DFT results

TASK predicts that an interfacial N dangling bond backed by three Ga, with F added, in SiO2 on the polar faces of GaN (SiO2/GaN interface 2, nitrogen-polar (000-1) orientation of the GaN, 1.1 Å into the GaN) (remark: one site in one model; one charge is only metastable; a lower structure may be missing; a nearby site is lower; a lower state of another sort isn't counted; the carrier is trapped on other atoms nearby; the same calculation in HSE06 missed its lab check) has a +1/0 trap level above the GaN valence band edge of -0.22 eV.
TASK predicts that Mg on Ga's site near the interface of Al2O3 on GaN(0001) (0.6 Å into the GaN from interface 1, the Ga face, (0001), of GaN against Al2O3) (remark: one site in one model; one charge is only metastable; the same calculation in HSE06 missed its lab check) has a 0/-1 trap level above the GaN valence band edge of -0.02 eV.